Q: What does DFT-PBEsol give for inverse perovskite Sc$_3$AlN?
A: The smallest principal value of the phonon-limited resistivity tensor at 300 K is 20.22 μΩ cm, the electrical resistivity anisotropy ratio (max/min) is 1.00, the ρ$_{ph}$(77 K) from Ziman's resistivity formula is 1.55 μΩ cm, the temperature coefficient of resistivity (TCR) due to electron-phonon scattering at 300 K is 0.42 % per K, the Drude transport lifetime τ$_{tr}$ at T = 300 K is 25.6 fs and the plasma frequency (PBEsol) is 3.08 eV.